With PET-OMat-S (machine-learned potential), we obtain for ScNiO3 (scandium nickel oxide) (space group R3) a lowest ω_opt(Γ) (< 0 if imaginary) of 163.3 cm^-1.